Calculated properties

rev-vdW-DF2 predicts that the dissociation step CNC(CH₂)NC(ad) → CH₂CNC(ad) + CN(ad) on Ru(0001) precovered with 3.9 × 10¹⁴ CN/cm² (cell cross-section 1.02 nm^2) (remark: this method missed its lab check on clean surfaces' barriers; the layer rearranges into a higher form than its reference, and a lower one may exist) has an intrinsic activation energy of the surface step, from the adsorbed reactant of 1.13 eV and an activation energy of the reverse reaction from the separately adsorbed products of 0.47 eV.
optB88-vdW//rev-vdW-DF2 gives the reaction MoO2Br2* → MoO2Br* + Br* on Mo(110) precovered with 3.6 Br per nm² (1.12 nm² cell) (remark: the same calculation in rev-vdW-DF2 missed its lab check on clean surfaces' barriers; the layer rearranges into a higher form than its reference, and a lower one may exist; it may split as it lands; the saddle has no imaginary mode on a rigid slab) an intrinsic activation energy of the surface step, from the adsorbed reactant of 0.27 eV.